We ran LDA on substitutional Sb on the Sn site (Sb_{Sn}) in tetragonal stannous fluoride (site fraction 1/8) (remark: doubtful: it includes the strain energy of another functional's geometry) and found that its substitution energy is 2.3 eV.
We ran r2SCAN+D3(BJ)-ATM on Zr substituting for V (next to 6 Si, 4 Ta and 2 V) in V2TaMoSi4 [Pmm2] (12.5% Zr) and found that its density of states within about 0.4 eV of the Fermi level is 0.556 states/eV per atom.